{"formula": "Ho-Pd-Ga compound Ho4PdGa12", "sg": "Im-3m", "xc": "r2SCAN meta-GGA", "average QTAIM charge of Ho [e]": 1.45, "average QTAIM charge of Pd [e]": -0.86, "average QTAIM charge of Ga [e]": -0.41}
{"formula": "sodalite-type Sr4Al6O12Se", "xc": "r2SCAN meta-GGA", "average QTAIM charge of Sr [e]": 1.63, "average QTAIM charge of Al [e]": 2.57, "average QTAIM charge of O [e]": -1.70, "average QTAIM charge of Se [e]": -1.53}
{"formula": "Mg-Ga compound Mg7Ga3", "sg": "C2/m", "xc": "r2SCAN meta-GGA", "average QTAIM charge of Mg [e]": 1.32, "average QTAIM charge of Ga [e]": -3.08}
{"formula": "Sc(TeO3)Cl", "sg": "Pnma", "xc": "r2SCAN meta-GGA", "average QTAIM charge of Sc [e]": 2.15, "average QTAIM charge of Te [e]": 2.40, "average QTAIM charge of Cl [e]": -0.76, "average QTAIM charge of O [e]": -1.26}
{"formula": "cobalt sulfide (CoS2)", "sg": "C2/m", "xc": "r2SCAN meta-GGA", "average QTAIM charge of Co [e]": 0.74, "average QTAIM charge of S [e]": -0.37}
{"formula": "Y6As2P3Se", "sg": "C2/m", "xc": "r2SCAN meta-GGA", "average QTAIM charge of Y [e]": 1.83, "average QTAIM charge of As [e]": -1.85, "average QTAIM charge of P [e]": -1.94, "average QTAIM charge of Se [e]": -1.48}
{"formula": "PaVSiO6", "sg": "P312", "xc": "r2SCAN meta-GGA", "average QTAIM charge of Pa [e]": 3.07, "average QTAIM charge of V [e]": 1.97, "average QTAIM charge of Si [e]": 3.32, "average QTAIM charge of O [e]": -1.39}
{"formula": "Pd2AuAl3", "sg": "P4/mmm", "xc": "r2SCAN meta-GGA", "average QTAIM charge of Pd [e]": -1.82, "average QTAIM charge of Au [e]": -1.78, "average QTAIM charge of Al [e]": 1.81}
{"formula": "Mn-Ni-Zn compound Mn2Ni3Zn", "sg": "P4/mmm", "xc": "r2SCAN meta-GGA", "average QTAIM charge of Mn [e]": 0.60, "average QTAIM charge of Ni [e]": -0.46, "average QTAIM charge of Zn [e]": 0.19}
{"formula": "D03 FeCo3", "xc": "r2SCAN meta-GGA", "average QTAIM charge of Fe [e]": 0.25, "average QTAIM charge of Co [e]": -0.08}
{"formula": "cesium zinc ruthenium fluoride (CsZnRuF6)", "sg": "Imma", "xc": "r2SCAN meta-GGA", "average QTAIM charge of Cs [e]": 0.95, "average QTAIM charge of Zn [e]": 1.54, "average QTAIM charge of Ru [e]": 1.81, "average QTAIM charge of F [e]": -0.72}
{"formula": "Ba2Ni(OH)6", "sg": "P2_1/c", "xc": "r²SCAN+U", "average QTAIM charge of Ba [e]": 1.63, "average QTAIM charge of Ni [e]": 1.34, "average QTAIM charge of O [e]": -1.30, "average QTAIM charge of H [e]": 0.53}
{"formula": "CoCrV4O12", "sg": "P1", "xc": "r²SCAN+U", "average QTAIM charge of Co [e]": 1.49, "average QTAIM charge of Cr [e]": 1.95, "average QTAIM charge of V [e]": 2.28, "average QTAIM charge of O [e]": -1.05}
{"formula": "Zr-Ta-Tc compound ZrTa2Tc3", "sg": "P4/mmm", "xc": "r2SCAN meta-GGA", "average QTAIM charge of Zr [e]": 1.36, "average QTAIM charge of Ta [e]": 1.04, "average QTAIM charge of Tc [e]": -1.15}
{"formula": "rubidium potassium titanium bromide (RbK2TiBr6)", "sg": "P1", "xc": "r²SCAN+U+rVV10", "average QTAIM charge of Rb [e]": 0.84, "average QTAIM charge of K [e]": 0.86, "average QTAIM charge of Ti [e]": 1.83, "average QTAIM charge of Br [e]": -0.73}
{"formula": "cesium indium neptunium bromide (CsIn2NpBr6)", "sg": "R3", "xc": "r²SCAN+U", "average QTAIM charge of Cs [e]": 0.87, "average QTAIM charge of In [e]": 0.75, "average QTAIM charge of Np [e]": 1.99, "average QTAIM charge of Br [e]": -0.73}